Computed values

At the LAK on r²SCAN geometries level, 4H-SiC (P63mc) with P on 2.08% of the C sites (1.0×10²¹ cm⁻³) (periodic array of neutral dopants, site beside 4 Si (hexagonal), at the undoped r2SCAN lattice, site symmetry 3m, no spin-orbit coupling) (remark: not checked against measurements; another form is close in energy, and other methods may prefer it) shows a band velocity renormalization v/v$_{undoped}$ at the Fermi surface (corrected for Brillouin-zone folding) of 0.97, a Fermi-surface spectral weight of the unfolded band of 96 %, a phosphorus admixture in the band at the Fermi energy of 2.9 % and a contribution of the replaced host atom to the band at the Fermi surface before doping of 0.4 %.
At the TASK on r²SCAN geometries level, Si3Ge (P-4m2) with Al on 12.5% of the Ge sites (1.5×10²¹ cm⁻³) (ordered alloy, periodic array of neutral dopants, at the undoped r2SCAN lattice, no spin-orbit coupling) (remark: not checked against measurements) shows a band velocity renormalization v/v$_{undoped}$ at the Fermi surface (corrected for Brillouin-zone folding) of 0.97, a Fermi-surface spectral weight of the unfolded band of 82 %, an aluminum admixture in the band at the Fermi energy of 5.6 % and a contribution of the replaced host atom to the band at the Fermi surface before doping of 4.3 %.
According to TASK on r²SCAN geometries, S-substituted InP (F-43m, P-site dopant fraction 6.25%, dopant concentration 1.2×10²¹ cm⁻³) (periodic array of neutral dopants, at the undoped r2SCAN+rVV10 lattice, no spin-orbit coupling) (remark: not checked against measurements; the band is ill-defined at some k-points) has a band velocity renormalization v/v$_{undoped}$ at the Fermi surface (corrected for Brillouin-zone folding) of 0.97, a Fermi-surface spectral weight of the unfolded band of 77 %, a sulfur admixture in the band at the Fermi energy of 6.1 % and a contribution of the replaced host atom to the band at the Fermi surface before doping of 2.9 %.
At the TASK on r²SCAN geometries level, N-substituted SiGe (F-43m, Si-site dopant fraction 6.25%, dopant concentration 1.5×10²¹ cm⁻³) (ordered alloy, periodic array of neutral dopants, at the undoped r2SCAN lattice, no spin-orbit coupling) (remark: not checked against measurements) shows a relative conduction band velocity at E$_F$ assuming one electron per dopant (doped over undoped, with the dopant-array band-folding correction) of 0.85, an unfolded conduction band (CB) weight at the Fermi level for an electron density equal to the dopant density of 62 %, a N character of the CB (at E$_F$ for 1 e⁻ per dopant) of 10 % and a projected weight of the undoped conduction band on the atom to be replaced, at the level one electron per dopant would reach of 3.0 %.
At the TASK on r²SCAN geometries level, diamond-structure Ge (Fd-3m) in which Sb replaces 1.85% of the atoms (N_Sb = 8.1×10²⁰ cm⁻³) (periodic array of neutral dopants, at the undoped r2SCAN lattice, no spin-orbit coupling, conduction band edge taken at L) (remark: not checked against measurements) shows a band velocity renormalization v/v$_{undoped}$ at the Fermi surface (corrected for Brillouin-zone folding) of 1, a Fermi-surface spectral weight of the unfolded band of 98 %, an antimony admixture in the band at the Fermi energy of 4.6 % and a contribution of the replaced host atom to the band at the Fermi surface before doping of 1.9 %.
At the TASK on r²SCAN geometries level, 4H-SiC (space group P6₃mc) with 1.56% of the Si atoms replaced by Al (7.6×10²⁰ cm⁻³) (periodic array of neutral dopants, site beside 4 C (hexagonal), at the undoped r2SCAN lattice, site symmetry 3m, no spin-orbit coupling) (remark: not checked against measurements; another form is close in energy, and other methods may prefer it) shows a band velocity renormalization v/v$_{undoped}$ at the Fermi surface (corrected for Brillouin-zone folding) of 0.94, a Fermi-surface spectral weight of the unfolded band of 85 %, an aluminum admixture in the band at the Fermi energy of 1.9 % and a contribution of the replaced host atom to the band at the Fermi surface before doping of 0.4 %.
At the r²SCAN level, InGaZnO$_4$ (space group R3m) doped with 3.1×10²¹ cm⁻³ Ge on 25% of the Ga sites (crystal with Ga and Zn in separate layers, periodic array of neutral dopants, at the undoped r2SCAN lattice, no spin-orbit coupling) (remark: not checked against measurements) shows a band velocity renormalization v/v$_{undoped}$ at the Fermi surface (corrected for Brillouin-zone folding) of 1, a Fermi-surface spectral weight of the unfolded band of 93 %, a germanium admixture in the band at the Fermi energy of 9.6 % and a contribution of the replaced host atom to the band at the Fermi surface before doping of 4.3 %.
At the r²SCAN level, Si3Ge (P-4m2) with Sn on 3.12% of the Ge sites (3.8×10²⁰ cm⁻³) (ordered alloy, periodic array of neutral dopants, at the undoped r2SCAN lattice, no spin-orbit coupling) (remark: not checked against measurements) shows a relative conduction band velocity at E$_F$ assuming one electron per dopant (doped over undoped, with the dopant-array band-folding correction) of 1, an unfolded conduction band (CB) weight at the Fermi level for an electron density equal to the dopant density of 99 %, a Sn character of the CB (at E$_F$ for 1 e⁻ per dopant) of 1.3 % and a projected weight of the undoped conduction band on the atom to be replaced, at the level one electron per dopant would reach of 1.3 %.